{"compound": "baddeleyite-type HfO2", "system": "O vacancy neighboring a Ba-on-Hf substitution, charge -1, spin 1/2, on the O site with 3 Hf at a mean 2.08 Å, about C1 symmetry, nucleus: Hf with 6 O at 2.07 to 2.19 Å, with the most spin", "method": "PBEsol on HSE06 geometries", "Voronoi spin population of the atom [electrons]": 0.273}
{"compound": "4H-SiC", "space_group": "P6_3mc", "system": "Sc-on-Si substitution neighboring a F-on-C substitution, 4H polytype, charge +1, spin 1/2, on the hexagonal site of C and the quasi-cubic site of Si, about Cs symmetry, nucleus: F with 2 Si at 1.88 to 1.89 Å and 1 Sc at 2.12 Å, part of the defect, 2.66 Å from the atom with the most spin", "method": "r2SCAN on HSE06 geometries", "Voronoi spin population of the atom [electrons]": 0.106}